Computed values

Calculations on VAu$_3$ (Pm-3m, no. 221) (spins up-up-down-down) with DFT (PBEsol) yield a nearest-neighbor distance averaged over all atoms of 2.863 Å.

Calculations on Ge$_2$Zn$_2$SeTe$_3$ (P3m1, no. 156) with rev-vdW-DF2 yield an average volume per atom of 32.2 Å³ per atom.

With r2SCAN meta-GGA, we obtain for V$_7$Mo (P4/mmm, no. 123) an average volume per atom of 13.6 Å³ per atom.

With HISS, we obtain for Ni$_3$In (Pm-3m, no. 221) a density of states N(E) averaged over approximately E$_F$ ± 0.2 eV of 0.294 states/eV per atom, an electron spin polarization in an energy window around E$_F$ of -7.39 % and a largest atomic spin magnetic moment of 0.580 μ_B.

Calculations on Rb$_2$Sc$_2$Bi$_2$S (I4/mmm, no. 139) with r2SCAN-L (remark: doubtful: it includes the strain energy of another functional's geometry) yield a formation energy of -1.08 eV per atom.

Calculations on IrIn$_4$ (Im-3m, no. 229) with HSE06 hybrid DFT yield a density of states N(E) averaged over approximately E$_F$ ± 0.2 eV of 0.678 states/eV per atom.

Calculations on antiperovskite Sc$_3$InN (Pm-3m, no. 221) (+1.5% uniaxial strain along [001]) with r2SCAN meta-GGA yield a reflectance (589 nm) of 45.02 %, an index of refraction at 589 nm of 3.427, an index of refraction at 193 nm of 1.158 and an optical constant k at λ = 193 nm of 2.036.

With rVV10, we obtain for InGaSSe (R3m, no. 160) (-0.8% biaxial strain in the (0001) plane) an average volume per atom of 26.1 Å³ per atom.

Calculations on C$_2$H$_6$N$_4$Se$_2$ (P2$_1$/c, no. 14) (+0.5% biaxial strain in the (001) plane) with HSE06+D3(BJ) yield a calculated E$_{gap}$ of 2.13 eV.

With r2SCAN+D3(BJ), we obtain for HfZrV2C2N2 (C2/m) a density of states N(E) averaged over approximately E$_F$ ± 0.4 eV of 0.503 states/eV per atom, an electron spin polarization in an energy window around E$_F$ of 55.51 % and a largest atomic spin magnetic moment of 1.760 μ_B.

With vdW-DF2, we obtain for Ni$_5$Cu$_7$ (P3m1, no. 156) (-1.2% biaxial strain in the (0001) plane) a density of states N(E) averaged over approximately E$_F$ ± 0.4 eV of 0.927 states/eV per atom, an electron spin polarization in an energy window around E$_F$ of -25.29 % and a largest atomic spin magnetic moment of 0.369 μ_B.

Calculations on iron palladium (R-3m, no. 166) with DFT (PBEsol) yield a density of states N(E) averaged over approximately E$_F$ ± 0.2 eV of 0.885 states/eV per atom, a mean magnitude of the group velocity on the Fermi surface of 3.731 10⁵ m/s, an electron spin polarization in an energy window around E$_F$ of -68.80 %, a largest atomic spin magnetic moment of 2.909 μ_B and a ΔE relative to the CsCl-type structure of -60.45 meV atom⁻¹. As measured, FePd (P4/mmm) has an ordered moment of 2.9 μB (for Fe, neutron diffraction).